Simulation summary

compound	space group	case	theory	surface formation energy [J m⁻²]
V2MoSi	Ama2, #40	(110) face, 7.7 Å film	r2SCAN	2.9
Sc3Co2Zn	P4/mmm, #123	(101) face, 8.9 Å film	MACE-MPA-0 (machine-learned potential)	1.7